With rVV10, we obtain for a sheet of InPbClI2 [Cmcm] (3 layers) an EA of 3.50 eV.

Calculations on the (112̄0) surface plane of SrLaAsS [R3m, rhombohedral] (d_slab = 8.6 Å) with SCAN (remark: doubtful: it includes the strain energy of another functional's geometry) yield a γ_surf of 0.97 J m⁻².

Calculations on Ta₃W₃Si₂Ge [P6̄2m, hexagonal] with AM05 yield an electronic DOS in a window of about ±0.4 eV centered on the Fermi energy of 0.382 states/eV per atom.

Calculations on a neutral vacant Al site (next to 4 Al, 4 Ta and 4 Ti) in Ti₂TaAl₃ [Cmmm, orthorhombic] (36-atom supercell) with r2SCAN+D3(BJ) yield an electronic DOS in a window of about ±0.4 eV centered on the Fermi energy of 0.652 states/eV per atom.

With HSE06, we obtain for the (100) surface plane of La₆ZnIn₅ [Cmmm, orthorhombic] (d_slab = 8.2 Å) a vacuum work function of 3.46 eV.

With PBEsol, we obtain for Ag₂In₅Sn [Cm, monoclinic] a formation energy of 0.02 eV/atom.

With PBEsol, we obtain for the (112̄0) surface plane of ZnAlPS [R3m, rhombohedral] (d_slab = 13.4 Å) a γ_surf of 0.75 J m⁻².

With r2SCAN+SOC, we obtain for Ge substituting for C in rock-salt TiC [Fm-3m] (1 in 27) an electronic DOS in a window of about ±0.4 eV centered on the Fermi energy of 0.152 states/eV per atom.

Calculations on a neutral F vacancy (6-fold site) in CsK2PdF5 [P4/mbm] (36-atom cell) with r2SCANh yield a theoretical max. energy gap near EF of 2.908 eV, a theoretical energy gap between occupied and unoccupied states of 2.908 eV, a net magnetic moment of the simulation cell (spin only) of 1 μB and a largest atomic spin magnetic moment of 0.660 μB.

Calculations on a neutral vacant Pd site in Pt₂Pd [I4/mmm, tetragonal] (in the palladium-rich limit, using a cell of 27 atoms) with PBEsol yield an E_f of 1.33 eV.

With r2SCAN+D3(BJ)-ATM, we obtain for the (110) surface plane of TaW₂Mo [P4mm, tetragonal] (d_slab = 4.5 Å) a γ_surf of 3.49 J m⁻².

With LDA (VWN), we obtain for a neutral Ag vacancy in Mo3Ag [Cmmm] (36-atom cell) an electronic DOS in a window of about ±0.4 eV centered on the Fermi energy of 0.736 states/eV per atom.

With r²SCAN, we obtain for the (010) surface plane of PdAuAg₄ [C2/m, monoclinic] (d_slab = 4.1 Å) a vacuum work function of 4.61 eV.

With r²SCAN, we obtain for a Ta atom occupying a W lattice site (site 5 of 5) in W₅MoN₆ [P3m1, trigonal] (site fraction 1/20) a cell length a of 2.917 Å, a lattice parameter c of 19.11 Å, an average distance from the dopant site to its 4 nearest neighbors of 2.078 Å and an atomic volume change ΔΩ/Ω0 of 0.466 %.

With MACE-MPA-0 (machine-learned potential), we obtain for Mg₂Zn₃S₄Se [Cm, monoclinic] an atomic volume of 22.1 Å3/atom.

With r²SCAN, we obtain for a Ge atom occupying a Si lattice site (site 2 of 2) in 4H-SiC [P6₃mc, hexagonal] (site fraction 1/16) a cell length a of 3.087 Å, a lattice parameter c of 10.11 Å, an average distance from the dopant site to its 4 nearest neighbors of 1.952 Å and an atomic volume change ΔΩ/Ω0 of 0.909 %.

Calculations on a neutral vacant Si site (site 3 of 5) in Si₅C [P2/m, monoclinic] (in the silicon-rich limit, using a cell of 24 atoms) with PET-OMAD-S (machine-learned potential) yield an E_f of 1.14 eV.

Calculations on the (11-20) surface of Pb4SnS5 [R-3m] (6.2 Å film) with PBEsol yield a theoretical Eg^dir of 0.523 eV.

With PBEsol, we obtain for AgCu₂I₄ [P4̄2m, tetragonal] an electronic DOS in a window of about ±0.4 eV centered on the Fermi energy of 0.709 states/eV per atom.

With HISS, we obtain for Li substituting for Cu (5-fold site) in Sr2Cu3InSn4 [P-4m2] (1 in 12) an electronic DOS in a window of about ±0.4 eV centered on the Fermi energy of 0.257 states/eV per atom.

With r²SCAN, we obtain for Ti7CuAl6 [P2/m] an electronic DOS in a window of about ±0.4 eV centered on the Fermi energy of 0.856 states/eV per atom.

With EAM (force field), we obtain for CoCu₈ [I4/mmm, tetragonal] a single-crystal elastic constant C44 of 79.71 GPa, a highest zone-center phonon frequency of the computed cell of 246.4 cm-1, a Poisson's ratio from the Hill-averaged bulk and shear moduli of 0.332, a polycrystalline longitudinal elastic wave velocity vl of 4.763 km/s, a polycrystalline transverse sound velocity of 2.391 km/s and a Debye temperature from elastic wave velocities of 351.1 K.

Calculations on Ti₂NbRh₃ [P4/mmm, tetragonal] with PBEsol yield a lowest optical phonon frequency at Γ (imaginary shown as negative) of 86.35 cm-1.

With rev-vdW-DF2, we obtain for the neutral Li interstitial in Sn₄S₄Se₃Te [Pm, monoclinic] (24-atom supercell) an electronic DOS in a window of about ±0.4 eV centered on the Fermi energy of 0.192 states/eV per atom.

With SOGGA, we obtain for a C atom occupying a N lattice site (site 3 of 4) in ordered Sc₀.₆₂₅Al₀.₃₇₅N [R3̄m, rhombohedral] (4.17% C doping) (remark: doubtful: the moment doesn't fit the electron count, so bands are partly filled on this k-mesh) a theoretical energy gap between occupied and unoccupied states of 0.000 eV.

With r²SCAN, we obtain for a N atom occupying an O lattice site (site 1 of 4) in LiScAs₂O₇ [C2, monoclinic] (site fraction 1/21) a theoretical max. energy gap near EF of 2.822 eV and a theoretical energy gap between occupied and unoccupied states of 1.733 eV.

Calculations on the (100) surface plane of Hf₂Rh₂In [P4/mbm, tetragonal] (d_slab = 11.3 Å) with BLYP (remark: doubtful: it includes the strain energy of another functional's geometry) yield a γ_surf of 1.30 J m⁻².

With PBEsol, we obtain for the (001) surface plane of Pt₃Sn₂ [Pnma, orthorhombic] (d_slab = 8.8 Å) (remark: doubtful) an electronic DOS in a window of about ±0.2 eV centered on the Fermi energy of 0.592 states/eV per atom.

Calculations on the (001) surface of BaPd4Ge4 [I4/m] (4.8 Å film) with HSE06 (remark: doubtful: it includes the strain energy of another functional's geometry) yield a γ_surf of 0.68 J m⁻².

Calculations on Sc3Rh2Al [P4/mmm] with HISS+SOC (remark: doubtful) yield an electronic DOS in a window of about ±0.2 eV centered on the Fermi energy of 0.254 states/eV per atom.

With PBEsol, we obtain for a Co atom occupying a Ge lattice site in Y₅Ge₃ [P6₃/mcm, hexagonal] (8.33% Co doping) an electronic DOS in a window of about ±0.4 eV centered on the Fermi energy of 0.717 states/eV per atom.

With r2SCAN+D3(BJ), we obtain for the (010) surface of Ba2HfOS3 [Immm] (10.0 Å film) an EA of 2.43 eV.